Computed values

crystal  system  method  remark  out-of-plane IR intensity per cell [km/mol]
α-cristobalite SiO2(101) with 4.9 single silanols per nm²  band of the umbrella of CH3 bonded to Ga (2 modes per cell) at the reacting site after the step Hf-O-H* + GaMe3 → Hf-O-GaMe2* + CH4 (earlier: HfCl4 binds at O-H and loses Cl as HCl, then H2O replaces the grafted group's Cl with OH, releasing HCl (three times)), 1.6 nm² cell  rev-vdW-DF2  not checked against measurements; the product may have lower forms  5.6